First-principles data

| Crystal | Case | Theory | Remark | Result |
|---|---|---|---|---|
| non-crystalline SiO₂ with 4.1 surface OH groups per square nanometer | reaction [C5H9O2]* + Mo(CO)6 → [C5H9O2]Mo(CO)5* + CO at a full inhibitor layer of pivalic acid (bound by tBuCOOH + OH* → C5H9O2* + H2O; 2.8 per nm²), less one molecule per cell,, 1.45 nm² of surface per supercell | optB88-vdW//r²SCAN+rVV10 | not checked against measurements; one patch of a glass that a learned potential made; the separated products may be too high; the slab has a lower form | reaction energy (from the separated reactants to the separated products) 0.19 eV |
| a-InGaZnO₄ | O atom (bonded to 1 In, 2 Ga and 1 Zn; 3.55 Å from the defect) at interstitial H (charge -1; as a hydroxyl; nearest metals Zn at 2.3 Å, Ga at 2.3 Å, In at 2.6 Å, Ga at 2.7 Å and Ga at 3.2 Å) | r2SCAN meta-GGA | such values missed their lab check; a learned potential made the glass; it may ionize in a larger cell; metals trap two of the electrons, and in HSE06 such forms are almost never as stable as charge +1; includes a lasting rearrangement of the glass; the sign means little, as η is near 1 | quadrupole coupling C_Q of ¹⁷O 3.28 MHz; field-gradient asymmetry η 0.95 |